Calculated properties

* HfO2 (polar orthorhombic Pca2₁) doped with Sr on 6.25% of the cation sublattice and charge-balanced by vacancies on 3.12% of O sites, clamped to the polar phase's (111) plane at -2% biaxial strain, in its own lowest orientation, one quasi-random Hf30Sr2O62 cell: r2SCAN+rVV10 effective coordination number of strontium 6.4, mean bond length at Sr sites 2.445 Å, effective coordination number of hafnium 6.5, mean bond length at Hf sites 2.110 Å, effective coordination number of oxygen 3.3, mean bond length at O sites 2.113 Å